Simulation summary

[PBEsol on HSE06 geometries] α-Al2O3 (space group R-3c), Zn on Al's site next to Zr on Al's site, charge -1, spin 1/2, about C1 symmetry, nucleus: Al with 6 O at 1.78 to 2.01 Å, 3.64 Å from the atom with the most spin (remark: the isotropic part lacks core polarization): isotropic ²⁷Al hyperfine coupling a = 38.0 MHz, axial ²⁷Al hyperfine coupling b (A∥ = a + 2b) = 1.28 MHz
[hybrid DFT (HSE06)] aluminium nitride (AlN), Be_Al–Mg_Al center, charge 0, spin 1, about C1 symmetry, nucleus: Al with 4 N at 1.87 to 1.90 Å, 1.89 Å from the atom with the most spin (remark: the isotropic part lacks core polarization): isotropic ²⁷Al hyperfine coupling a = -13.8 MHz, axial ²⁷Al hyperfine coupling b (A∥ = a + 2b) = 0.55 MHz